1. F dopant at the O site of amorphous Ga-Zn-O with cation ratio Ga:Zn = 1:2: DD-PBE0 (remark: a learned potential made the glass; not checked against measurements; a lower hop is often missed; one hop doesn't show how mobile it is; the sites that gave a value needn't be typical) standard deviation over sites of the lowest single-hop barrier (charge +1, F moves to another place) 0.43 eV
2. amorphous ternary oxide containing indium and gallium in a mole ratio of 1 to 1, Ga atom (bonded to 4 O; 3.79 Å from the defect) at interstitial H (charge +1; as a hydroxyl; nearest metals In at 2.5 Å, In at 2.6 Å, In at 2.7 Å, Ga at 2.8 Å and Ga at 2.8 Å): HSE06 on r2SCAN geometries (remark: such values missed their lab check; a learned potential made the glass; includes a lasting rearrangement of the glass) quadrupole coupling C_Q of ⁷¹Ga -18.3 MHz